First-principles data

Within Stillinger-Weber (force field), wurtzite ZnS (P6$_3$mc, No. 186) (ε$_{biax}$ = +2% in the (0001) plane) is found to have a lowest optical phonon at the zone centre (negative if imaginary) of 88.21 cm⁻¹.

As measured, InN (P63mc) has a bulk modulus of 139 GPa (wurtzite, X-ray). Within PET-OMAD-S (machine-learned potential), wurtzite InN (P63mc) is found to have a bulk modulus of 129 GPa.